Simulation summary

When Ga1 In1 Y6 Zn4 (space group C2/m, no. 12) is calculated with DFT-PBEsol, the K0 is 68 GPa.